With TASK, we obtain for an O vacancy near where SiO<sub>2</sub> meets the (1-100) face of 4H-SiC (4.6 Å into the amorphous SiO2 from interface 2, at a site bonded to 2 Si) (remark: one site in one model; one charge is only metastable; the same calculation in HSE06 missed its lab check) a 0/-1 trap level above the valence band edge of 4H-SiC of 3.40 eV and a -1/-2 trap level above the valence band edge of 4H-SiC of 3.85 eV.